Within DFT-PBEsol, the point defect Hf(Ti) (next to 2 Ir and 6 Ru) in orthorhombic intermetallic Ti₆Ru₅Ir (No. 71) (1 out of 12) (remark: doubtful: it relaxed to a cell whose proportions differ from the given one's by over 8%) is found to have a substitution energy E_sub of 0.3 eV.
The point defect Sb(Sn) in monoclinic intermetallic Pd₆SnBi₂ (No. 8) (1 out of 4) was studied in DFT-r2SCAN (remark: doubtful), where its substitution energy E_sub equals 0.4 eV.
Nb substituting for Zn in ilmenite-type ZnSnO3 (R-3) (1 in 8) was studied in BEEF-vdW (remark: doubtful: it includes the strain energy of another functional's geometry), where its substitution energy E_sub equals -1.1 eV.
The point defect Al(In) in delafossite CuInO₂ (No. 166) (1 out of 7) was studied in DFT-PBEsol, where its substitution energy E_sub equals -3.3 eV.
Within DFT-r2SCAN, the point defect Cu(Cd) (site 1 of 3) in trigonal magnesium cadmium zinc sulfide (Mg₂Cd₃ZnS₆) (No. 156) (1 out of 12) is found to have a substitution energy E_sub of 1.7 eV.
The point defect Li(Sn) in trigonal intermetallic AuSnBi (No. 156) (1 out of 9) was studied in MACE-MPA-0 (machine-learned potential) (remark: doubtful: it relaxed to a cell whose proportions differ from the given one's by over 8%), where its substitution energy E_sub equals -0.3 eV.
Pb substituting for Ga (site 2 of 3) in Sc3ZnGa2 (P-3m1) (1 in 12) was studied in DFT (LDA) (remark: doubtful: it includes the strain energy of another functional's geometry), where its substitution energy E_sub equals 0.8 eV.
The point defect Si(As) (site 5 of 6) in triclinic Ga₅BAs₆ (No. 1) (1 out of 24) was studied in DFT-r2SCAN (remark: doubtful), where its substitution energy E_sub equals 0.9 eV.
Within DFT-PBEsol, the point defect Cd(Al) in MoSi2-type Au₂Al (No. 139) (1 out of 16) is found to have a substitution energy E_sub of 0.9 eV.
Within DFT-HSE06, a vanadium-for-Pt substitution in rhombohedral platinum telluride (PtTe) (No. 166) (1 out of 14) (remark: doubtful: it includes the strain energy of another functional's geometry) is found to have a substitution energy E_sub of 0.6 eV.
The point defect Te(Cl) in tetragonal Na₂H₄BO₄Cl (No. 129) (1 out of 4) was studied in SevenNet-l3i5 (machine-learned potential), where its substitution energy E_sub equals 3.3 eV.
The point defect As(Se) (site 3 of 7) in monoclinic TiSn₃SSe₇ (No. 6) (1 out of 14) was studied in PET-OMat-S+D3(BJ) (machine-learned potential) (remark: doubtful: it relaxed to a cell whose proportions differ from the given one's by over 8%), where its substitution energy E_sub equals 1.2 eV.
Within TM, Cd substituting for Pd (next to 7 Ga, 1 Hf and 6 Pd) in HfPd3Ga2 (P-3m1) (1 in 18) (remark: doubtful: it includes the strain energy of another functional's geometry) is found to have a substitution energy E_sub of 1.6 eV.
The point defect Bi(Si) (site 2 of 3) in trigonal VSiC₂ (No. 156) (1 out of 12) was studied in DFT-r2SCAN, where its substitution energy E_sub equals 4.1 eV.
Within PET-OMat-S (machine-learned potential), the point defect Se(As) (site 2 of 3) in rhombohedral In₈As₇Sb (No. 146) (1 out of 14) is found to have a substitution energy E_sub of -0.7 eV.
The point defect Al(Ge) (site 5 of 5) in triclinic Sn₃Ge₅SeTe₇ (No. 1) (1 out of 10) was studied in MS1 (remark: doubtful: it includes the strain energy of another functional's geometry), where its substitution energy E_sub equals -0.2 eV.
Within DFT-r2SCAN, the point defect H(O) (6-fold site) in tetragonal SrTiO₃ (1 out of 24) is found to have a substitution energy E_sub of 4.3 eV.
V substituting for Ni in Ni3Si (Pm-3m) (1 in 24) was studied in MACE-MPA-0 (machine-learned potential), where its substitution energy E_sub equals 0.4 eV.
The point defect Pt(Ni) in hexagonal Ni₃N (1 out of 18) was studied in DFT (LDA) (remark: doubtful: it includes the strain energy of another functional's geometry), where its substitution energy E_sub equals 1.1 eV.
The point defect S(Se) in triclinic HgAl₂SeTe₃ (No. 1) (1 out of 5) was studied in DFT-PBEsol, where its substitution energy E_sub equals -0.2 eV.
The point defect Sb(Si) (site 4 of 4) in monoclinic titanium ruthenium nickel silicide (Ti₄RuNi₃Si₄) (No. 6) (1 out of 8) was studied in DFT-HSE06, where its substitution energy E_sub equals 1.0 eV.
The point defect Mg(In) in tetragonal lithium cadmium indium telluride (LiCd₂InTe₄) (No. 121) (1 out of 4) was studied in PET-OMat-S (machine-learned potential), where its substitution energy E_sub equals -0.4 eV.
The point defect Ir(Si) (10-fold site) in orthorhombic niobium silicide (Nb₅Si₃) (No. 69) (1 out of 12) was studied in AM05 (remark: doubtful: it includes the strain energy of another functional's geometry), where its substitution energy E_sub equals 1.5 eV.
The point defect Nb(V) in 1T-VSe₂ (1 out of 9) was studied in HSE06+D3(BJ) (remark: doubtful: it includes the strain energy of another functional's geometry), where its substitution energy E_sub equals -0.6 eV.
Fe substituting for Pt in Pt6Ga8Ge (R-3) (1 in 12) was studied in DFT-HSE06, where its substitution energy E_sub equals 2.9 eV.
Within DFT-HSE06, the point defect Hg(In) (11-fold site) in trigonal intermetallic Pt₂In₃ (No. 164) (1 out of 18) is found to have a substitution energy E_sub of 0.8 eV.
The point defect Au(Pt) in hexagonal platinum boride (Pt₂B) (No. 194) (1 out of 16) was studied in DFT-r2SCAN, where its substitution energy E_sub equals 0.6 eV.
The point defect Si(Al) in orthorhombic zinc chromium aluminum sulfide (ZnCrAlS₄) (No. 74) (1 out of 4) was studied in DFT-HSE06, where its substitution energy E_sub equals 2.7 eV.
Within PET-OMAD-S+D3(BJ) (machine-learned potential), the point defect Si(P) (site 1 of 4) in monoclinic Ga₅AlP₄As₂ (No. 6) (1 out of 8) is found to have a substitution energy E_sub of 1.5 eV.
Within DFT-PBEsol, the point defect Bi(Ge) in monoclinic CaGeP₂O₈ (No. 15) (1 out of 4) is found to have a substitution energy E_sub of 3.2 eV.
The point defect Fe(Ni) in tetragonal nickel boride (Ni₂B) (No. 140) (1 out of 16) was studied in DFT (LDA) (remark: doubtful: it includes the strain energy of another functional's geometry), where its substitution energy E_sub equals 0.3 eV.
The point defect Hf(Ca) (15-fold site) in triclinic intermetallic Ca₃Cu₈Ga₃ (No. 2) (1 out of 6) was studied in DFT-r2SCAN, where its substitution energy E_sub equals -0.2 eV.